V_O defect in the interface region of a-HfO2 on a-Al2O3 (site in the amorphous Al2O3 film, 0.3 Å off interface 2, bonds to 1 aluminum and 2 hafnium) was studied in HISS (remark: one site in one model; the glass itself may hold the carrier; the defect moves or rebonds away from this site; not converged with the cell's size; a lower structure may be missing; the same calculation in HSE06 missed its lab check), where its transition level above valence band of amorphous HfO2 (+2/0) equals 5.46 eV.
Within HISS, V_O with added H near the a-HfO2/a-SiO2 interface (a-HfO2 side of interface 1, d = 1.2 Å) (remark: one site in one model; a metastable level in HSE06; includes a wider rearrangement of the stack; its rebonding leaves an atom further out short of a bond; its depth differs with its charge; the same calculation in HSE06 missed its lab check) is found to have a transition level above valence band of amorphous HfO2 (0/-1) of 5.26 eV.